Simulation summary

r²SCAN ΔSCF on r²SCAN+rVV10 geometries predicts that an N atom (in C9H17N2Zr; bonded to 2 C and Zr) of reacted ZrCp(NMe2)3 (split into C9H17N2Zr (on Mo and O) and C2H6N (on Mo)) on Mo(110) with half a monolayer of O adsorbed at three-fold hollows in a (2×1) pattern (adsorbed at an areal density of 0.89/nm²) (remark: not checked against measurements; other products may be lower) has a ΔBE(N 1s) vs. N bonded to 2 C and Zr in CpZr(NMe2)3(g), after adding the work function Φ of the adsorbate-free surface of 0.14 eV, an initial-state part of the N 1s shift (relative to N bonded to 2 C and Zr in gaseous ZrCp(NMe2)3, after adding the adsorbate-free surface's work function) of 1.88 eV and a final-state (screening) part of the N 1s shift (relative to N bonded to 2 C and Zr in gaseous ZrCp(NMe2)3, after adding the adsorbate-free surface's work function) of -1.74 eV.
ωB97M-V//ωB97X-D3(BJ) predicts that the gas-phase dissociative ionization e⁻ + Sb(vinyl)3 → Sb(vinyl)2⁺ + C2H3 + 2 e⁻ (remark: not checked against measurements) has a thermodynamic threshold energy at 0 K of 9.88 eV.
DFT-PBEsol gives Y3Ge5 (Fdd2, orthorhombic) (after r2SCAN structural relaxation, unit cell with a < c < b) an average Fermi velocity of 4.19 ×10⁵ m/s.
PBE0-D3(BJ) predicts that the gas-phase reaction MoO2(acac)2 + NH3 → MoO2(NH2)(acac) + Hacac (acac: acetylacetonato) (remark: not checked against measurements) has a reaction enthalpy at 298 K of 58.1 kJ mol⁻¹ and a ΔS_rxn at 298 K and 1 bar of 55 J/(mol K).
DFT-r2SCAN gives polar orthorhombic (Pca21) HfO2 with Ni on 9.38% of the cation sites and compensating vacancies on 4.69% of the O sites (stress-free, one quasi-random Hf29Ni3O61 cell, single domain, axis 1 the long one and 3 along the polarization as counted from fluorite) (remark: not checked against measurements) an e33 piezoelectric coefficient of -0.85 C m⁻², an e31 piezoelectric coefficient of -0.73 C m⁻², an e32 piezoelectric coefficient of -0.81 C m⁻², an e15 piezoelectric coefficient of -0.02 C m⁻² and an e24 piezoelectric coefficient of 0.84 C m⁻².
DFT-HSE06 gives the B_C–F_i center in 4H-SiC (P63mc, hexagonal) (most stable configuration of each charge state) (remark: a charge isn't stable at this strain; not checked against measurements) a change in defect formation energy at +2% biaxial strain in the (001) plane for charge state +1, with the Fermi level at the VBM of -315 meV.
HSE06 ΔSCF on r²SCAN geometries predicts that an In atom (neighbours O at 1.99, 2.15, 2.16, 2.17 and 2.24 Å; nearest metal Ga at 2.98 Å) in amorphous phase of In-Ga-Zn-O with 3:1:2 cation stoichiometry (pristine, quenched model 1) (remark: not checked against measurements; a learned potential made the glass) has an In 3d BE shift vs. mean In BE of the defect-free film of 0.25 eV.
HSE06-D3(BJ)//r²SCAN+rVV10 with a ωB97M-V cluster correction predicts that the etch step (*Ge)3GeF + HCl(g) → (*Ge)2GeClF + *GeH (HCl breaking the Ge-Ge back bond) on Ge(111) with a single hydrogen atom chemisorbed on each first-layer germanium atom (supercell cross-section 1.25 nm²) (remark: r2SCAN+rVV10 missed its lab check on barriers) has an activation barrier relative to the adsorbed reactants of 2.20 eV, a ΔETS vs. isolated reactants of 1.89 eV and an activation energy of the reverse reaction of 1.72 eV.
harmonic transition-state theory on r²SCAN+rVV10//rev-vdW-DF2 predicts that the elementary step Ti(NH2)Cl2* → TiCl2* + NH2* on TiN(100) with mixed N/Ti termination (remark: the same calculation in rev-vdW-DF2 missed its lab check on barriers) has a log10(kf/s⁻¹) at 200 °C of -0.5, a log10(kf/s⁻¹) at 300 °C of 1.8, a log10(kf/s⁻¹) at 400 °C of 3.4 and a 300 °C reverse rate constant per site at unit coverages, log10(k/s⁻¹) of 10.3.
DFT-r2SCAN gives hcp Ru (10-11)[1-210] symmetric tilt grain boundary containing In (one segregated atom for every 0.66 nm² of boundary) (remark: not checked against measurements) a ΔE_seg,FS from substitutional bulk Ru, solute in as-cleaved position, negative if bound of -2.27 eV.
rev-vdW-DF2 on r²SCAN+rVV10 geometries gives the reaction Si-O + H2 → Si-H + H-O of one molecule with one Si-O bond in vitreous SiO2 (attack on Si bonded to 4 O, cleaving one typical 1.63 Å bond to O that bridges 2 Si at 142°) (remark: not checked against measurements; a learned potential made the glass) a ΔE(free molecule + empty glass → pre-reaction complex) of -0.13 eV.
DFT-r2SCAN predicts that a Zn atom (bonded to 4 O; 2.55 Å from the defect) at an O vacancy holding one H (charge -1; as H on metal; the missing O was bonded to 1 In, 1 Ga and 2 Zn; nearest metals In at 1.4 Å, In at 2.1 Å, In at 2.1 Å, Zn at 3.0 Å and Ga at 3.4 Å) in amorphous In-Ga-Zn oxide (In:Ga:Zn = 4:2:3) (remark: not checked against measurements; a learned potential made the glass; metals trap two of the electrons, and in HSE06 such forms are almost never as stable as charge +1; without the cell's charged background, about 0.2 eV higher per unit of positive charge; with the core hole its sign may differ) has an initial-state ΔBE(Zn 1s) vs. the Zn mean in the defect-free film of 0.45 eV and an initial-state Zn 1s core-level shift (CLS) from the same atom's binding energy in the pristine structure of 0.06 eV.
r²SCAN + transition-state theory with r²SCAN vibrations predicts that the Cu adatom on Al-terminated C2/m CuAl(110) (ideal cut, lowest-energy termination, cell with β = 125°) (remark: this method missed its lab check on pure metals' adatoms; its lowest form is Cu on Al's site plus Al adatom; a lower path may exist; this ideal face wouldn't be stable in equilibrium) has a log10[Dd (cm²/s)] across [1-10] at T = 300 °C of -9.0, a log10 of the surface mass-transport diffusivity δD (cm³/s) at 100 °C across [1-10], stoichiometric crystal of -23.8, a log10 of the surface mass-transport diffusivity δD (cm³/s) at 300 °C across [1-10], stoichiometric crystal of -19.1 and a log10 of the surface mass-transport diffusivity δD (cm³/s) at 400 °C across [1-10], stoichiometric crystal of -17.8.
PBE0-D3(BJ) on r²SCAN+rVV10 geometries predicts that the reaction Si-Si + H2O → Si-OH + H-Si of one molecule with one Si-Si bond in hydrogenated amorphous silicon, with 10% H (modelled as H12Si108) (mean over 3 typical bonds) (remark: the same calculation in r2SCAN+rVV10 missed its lab check on reaction energies; a learned potential made the glass; some cells of the glass have a lower form; many such bonds gave no path) has a ΔE_rxn (vs. free molecule + empty glass, negative = favourable) of 0.76 eV.
DFT-HSE06 predicts that a Se_N center in beta-Si3N4 (P63/m, hexagonal) (substitutional on Wyckoff letter c (multiplicity 2), silicon coordination number 3, mean neighbour distance 1.73 Å) has a r_min(Se–Si), charge state q = +2 of 2.25 Å, a Se displacement from the ideal lattice site, charge state +2 of 0.01 Å, a r_min(Se–Si), charge state q = +1 of 2.18 Å, a Se displacement from the ideal lattice site, charge state +1 of 0.02 Å, a r_min(Se–Si), charge state q = -1 of 2.14 Å and a Se displacement from the ideal lattice site, charge state -1 of 0.31 Å.
PBEsol on r²SCAN geometries gives interstitial K in a-SiCN:H with 21 at.% H (q = +1, midgap Fermi level, mean over the most stable site in each supercell) (remark: not checked against measurements; the glass is a bond-switching model; the guest binds to a flaw of the glass in some cells; the glass settled further in some cells) a formation energy with μ_K = E(bulk K) of -1.00 eV and an incorporation energy relative to an isolated K atom of -1.93 eV.